{"compound": "Rh₃Cu₂Sb", "space_group": "P3̄m1", "system": "Sb-121 Moessbauer spectrometry", "method": "DFT (r2SCAN)", "isomer shift against InSb (Sb) [mm/s]": 3.13, "quadrupole coupling (Sb) [mm/s]": -1.06, "field gradient Vzz (Sb) [×10²¹ V/m²]": 2.42, "field gradient's asymmetry (Sb)": 0.00}
{"compound": "iron trialuminide", "space_group": "Cmcm", "method": "DFT (r2SCAN)", "elastic constant (C44) [GPa]": 70.4, "elastic constant (C55) [GPa]": 113, "elastic constant (C66) [GPa]": 109}
{"compound": "Pb(VO)2(PO4)2", "space_group": "P21/c", "method": "r²SCAN+U", "remark": "Some of its fitted couplings may be false, so none of these values can be relied on", "mean field temperature [K]": 8.2, "Curie Weiss temperature [K]": -2.2}
{"compound": "MgNbFeIr", "space_group": "F4̄3m", "system": "Ir-193 Moessbauer spectrometry", "method": "DFT (r2SCAN)", "isomer shift against Ir metal (Ir) [mm/s]": 1.56}
{"compound": "Y₂Hf₄Al₃C₃", "space_group": "C2/c", "method": "DFT (r2SCAN)", "resistivity times mean free path along worst axis [×10⁻¹⁶ Ω m²]": 69.5}
{"compound": "ZrCo₂Zn", "space_group": "Fm3̄m", "method": "DFT (r2SCAN)", "net magnetic moment [μB per atom]": 0.00}
{"compound": "RbAcW₂O₈", "space_group": "C2/m", "method": "DFT (r2SCAN)", "formation energy [eV per atom]": -2.78}
{"compound": "Ba4Ag4Si2Te9", "space_group": "Pbam", "method": "r²SCAN+rVV10", "electrons per atom (filled shells, Ag 4d)": 9.9, "band centre from the valence band top (filled shells, Ag 4d) [eV]": -4.41, "electrons per atom (filled shells, Ba 5p)": 6.0, "band centre from the valence band top (filled shells, Ba 5p) [eV]": -13.70, "electrons per atom (filled shells, Si 3p)": 2.6, "electrons per atom (filled shells, Te 5s)": 1.8}
{"compound": "SrPu₄S₈", "space_group": "C2/m", "method": "r²SCAN+rVV10", "net magnetic moment [μB per atom]": 1.38}
{"compound": "C₁₆H₁₄NPS₂", "space_group": "Pc", "method": "r²SCAN+rVV10 shifted to the HSE06 gap", "refractive index at long wavelengths": 1.89, "electronic permittivity": 3.59, "refractive index at 589 nm": 1.97, "birefringence at long wavelengths": 0.179, "birefringence at 589 nm": 0.231, "Abbe number": 15}
{"compound": "Mg₂PdPt", "space_group": "Fm3̄m", "method": "DFT (r2SCAN)", "states at Fermi level with spin-orbit coupling [per eV per atom]": 0.33}
{"compound": "LaScIr2Al", "space_group": "I-4m2", "method": "DFT (r2SCAN)", "states at the Fermi level [per eV per atom]": 0.61}
{"compound": "TiC₅H₅Cl₃", "space_group": "P2₁/m", "method": "hybrid DFT (HSE06)", "calculated least direct gap [eV]": 3.77, "calculated band gap with spin-orbit coupling [eV]": 3.77}
{"compound": "RbPbInCl₆", "space_group": "P3̄1c", "method": "r²SCAN+rVV10", "mean Bader basin volume (Rb) [Å³]": 28.9, "mean Bader basin volume (Pb) [Å³]": 24.9, "mean Bader basin volume (In) [Å³]": 13.6, "mean Bader basin volume (Cl) [Å³]": 35.3}
{"compound": "Cu2ZrBr6", "space_group": "R-3", "method": "r²SCAN+rVV10", "distance to the next valence band [eV]": 0.00}
{"compound": "La2ScZrPt2", "space_group": "Ibam", "method": "DFT (r2SCAN)", "resistivity times mean free path along worst axis [×10⁻¹⁶ Ω m²]": 17.7}